DFT results

Q: What does PBEsol ΔSCF on r²SCAN geometries give for the C-C pair (C_{N}–C_{Si}) in beta-Si3N4 (charge -1, on the N site with 3 Si at 1.73 to 1.74 Å, atom: C with 1 C at 1.37 Å and 2 Si at 1.81 Å, part of the defect) (remark: such values missed their lab check)?
A: The C 1s core-level binding energy shift relative to substitutional C on the Si site in charge state 0 is -7.01 eV.

Task: estimate the PBEsol ΔSCF on r²SCAN+rVV10 geometries result for a C atom (in C4H12NSi; bonded to 2 H, N and C; one of 2 alike) of reacted SiH2(NEt2)2 (split into C4H12NSi (on O) and C4H10N (on Si)) on dried amorphous SiO2, with strained, exposed Si and 1.4 free OH per nm² (coverage 0.69 per nm²) (remark: not checked against measurements; one small patch, and a learned potential made the glass; the surface is metastable, as it has a lower form; other products may be lower).
Answer: core-level C 1s binding-energy shift (relative to C bonded to 2 H, N and C in gaseous SiH2(NEt2)2) 0.22 eV

Task: estimate the RPBE ΔSCF on r²SCAN+rVV10 geometries result for a C atom (bonded to H and 2 C; one of 2 alike) of intact adsorbed RuCp2 on adsorbate-free Mo(110) (coverage 0.89 per nm²) (remark: not checked against measurements; partly dissociated, with a bond stretched by over 18%).
Answer: C 1s core-level shift relative to C bonded to H, 2 C and Ru in gas-phase RuCp2 (adsorbate-free surface's work function added) -1.68 eV

Task: estimate the PBEsol ΔSCF on r²SCAN+rVV10 geometries result for a C atom (bonded to 3 H and C; one of 2 alike) of intact adsorbed Ru(EtCp)2 on clean monoclinic HfO2(-111) surface (coverage 0.76 per nm²) (remark: not checked against measurements).
Answer: core-level C 1s binding-energy shift (relative to C bonded to 3 H and C in gaseous Ru(EtCp)2) -0.03 eV